Simulation summary

| Compound | Symmetry | System | Functional | Remark | Result |
|---|---|---|---|---|---|
| Fe3Mo3Ge2 | R32 | - | DFT-PBEsol | - | spin polarisation near the Fermi level 1.73 %; shear modulus (Hill average) 68.54 GPa; Young's modulus (Hill average) 184.8 GPa; highest zone-centre vibration of the computed cell 287.5 cm⁻¹; largest spin moment on one atom 1.179 μB; Poisson's ratio (Hill average) 0.348 |
| NbMoSe3Te | P3m1 | - | rVV10 | - | spin polarisation near the Fermi level -0.03 %; shear modulus (Hill average) 22.12 GPa; Young's modulus (Hill average) 56.79 GPa; elastic constant C11 119.7 GPa; elastic constant C12 39.77 GPa; elastic constant C13 13.99 GPa |
| VFeSb | P63/mmc | +3% uniaxial strain along [1-100], other dimensions held | DFT-PBEsol | doubtful | spin polarisation near the Fermi level 11.65 %; largest spin moment on one atom 0.388 μB |
| Fe₃IrN | Pm-3m, no. 221 | - | DFT-PBEsol | - | spin polarisation near the Fermi level -10.74 %; highest zone-centre vibration of the computed cell 641.8 cm⁻¹; largest spin moment on one atom 2.059 μB |
| Cu3Au-type NiPt₃ | - | - | DFT-PBEsol | doubtful | spin polarisation near the Fermi level -44.15 % |
| MnNbAl | P63/mmc | on the lattice of TiNbAl | TM | - | spin polarisation near the Fermi level -2.61 %; largest spin moment on one atom 3.121 μB |
| ZrNiCuZn | F-43m, no. 216 | same cell size and shape as TiNiCuZn | hybrid DFT (HSE06) | - | spin polarisation near the Fermi level -5.41 %; largest spin moment on one atom 0.191 μB |
| NbRhBi | F-43m | - | DFT (r2SCAN) | - | spin polarisation near the Fermi level 69.83 %; highest zone-centre vibration of the computed cell 186.5 cm⁻¹; largest spin moment on one atom 0.834 μB |
| ZrIrPtNi | Pmmm, no. 47 | - | r2SCAN+rVV10 | - | spin polarisation near the Fermi level -57.54 %; largest spin moment on one atom 0.504 μB |
| FeRu₃Pt₈ | C2/m, no. 12 | - | AM05 | not the ground state | spin polarisation near the Fermi level 2.94 %; largest spin moment on one atom 3.040 μB |
| Mn₂Ge₂STe₃ | R3m, no. 160 | - | r2SCAN+rVV10 | not the ground state | spin polarisation near the Fermi level 96.26 %; largest spin moment on one atom 4.556 μB |
| Pt₇Ni₂ | P-31m, no. 162 | under 5 GPa pressure | hybrid DFT (HSE06) | doubtful | spin polarisation near the Fermi level -5.11 % |
| MnWPt₁₀ | C2/m, no. 12 | - | DFT (r2SCAN) | not the ground state | spin polarisation near the Fermi level 0.63 %; highest zone-centre vibration of the computed cell 219.7 cm⁻¹; largest spin moment on one atom 4.223 μB |
| CaCuF₆ | R-3, no. 148 | - | DFT (LDA) | - | spin polarisation near the Fermi level 98.98 %; largest spin moment on one atom 0.466 μB |
| ZrCuAl | Imma, no. 74 | - | DFT (r2SCAN) | - | spin polarisation near the Fermi level -3.38 %; largest spin moment on one atom 0.712 μB |
| Ca₂HfVN₄ | P2/m, no. 10 | same cell size and shape as Ca₂HfTaN₄ | DFT (LDA) | - | spin polarisation near the Fermi level 33.06 %; largest spin moment on one atom 0.329 μB |
| Au₂CrO₂ | P-3m1, no. 164 | - | DFT-PBEsol | - | spin polarisation near the Fermi level 85.71 %; largest spin moment on one atom 2.277 μB |
| TaMoS₃Te | P3m1, no. 156 | biaxially strained by +1% in the (0001) plane | rVV10 | - | spin polarisation near the Fermi level -5.36 %; largest spin moment on one atom 0.257 μB; energy relative to the unstrained cell 2.191 meV/atom; mean in-plane stress, positive in tension 1.612 GPa |
| CoCu₂In₂ | P3m1, no. 156 | under 16 GPa pressure | hybrid DFT (HSE06) | doubtful | spin polarisation near the Fermi level -6.23 % |
| Cr5FeIr2N2 | I4/mmm | - | DFT (r2SCAN) | doubtful | spin polarisation near the Fermi level 11.93 % |
| FeGa | Pm-3m, no. 221 | - | GW (G₀W₀@PBEsol) | - | spin polarisation near the Fermi level -77.39 % |
| vanadium(III) fluoride | Pm-3m, no. 221 | - | rSCAN | - | spin polarisation near the Fermi level 100 %; largest spin moment on one atom 1.849 μB |
| Re₂SSeTe₂ | P3m1, no. 156 | - | rVV10 | doubtful | spin polarisation near the Fermi level 2.90 % |
| CoPt₇Ge₂ | Cm, no. 8 | - | hybrid DFT (HSE06) | - | spin polarisation near the Fermi level 7.72 %; largest spin moment on one atom 2.596 μB |
| Y₄NbV₃Si₄ | I-42m, no. 121 | - | DFT-PBEsol | - | spin polarisation near the Fermi level 4.76 %; largest spin moment on one atom 0.187 μB |
| PtRh₄Au₄ | I4/mmm, no. 139 | - | DFT-PBEsol | - | spin polarisation near the Fermi level -9.64 %; shear modulus (Hill average) 66.25 GPa; Young's modulus (Hill average) 180.7 GPa; elastic constant C11 323.3 GPa; elastic constant C12 144.8 GPa; elastic constant C13 193.6 GPa |
| Mo2NiGa | F-43m | on the lattice of Fe2NiGa | r2SCAN+rVV10 | - | spin polarisation near the Fermi level 41.59 %; largest spin moment on one atom 0.548 μB |
| Y2MoNbSi2 | P-4m2 | - | DFT (r2SCAN) | - | spin polarisation near the Fermi level -27.41 %; largest spin moment on one atom 0.258 μB |
| Dy₂ScInO | P4/mmm, no. 123 | - | DFT-PBEsol | - | spin polarisation near the Fermi level -87.10 %; largest spin moment on one atom 4.573 μB |
| Y3Co2Ga | P4/mmm | - | DFT (r2SCAN) | doubtful | spin polarisation near the Fermi level -4.88 % |
| CoAl₇ | Fm-3m, no. 225 | same cell size and shape as CoPd₇ | DFT (r2SCAN) | doubtful | spin polarisation near the Fermi level -2.86 % |
| HfV2C | Cmmm | on the lattice of HfTi2C | hybrid DFT (HSE06) | - | spin polarisation near the Fermi level 5.35 %; largest spin moment on one atom 0.510 μB |